Calculations on rock-salt EuSe in Fm3̄m with BLYP yield a lattice constant a of 6.256 Å. Measurements on it find a = 6.194 Å.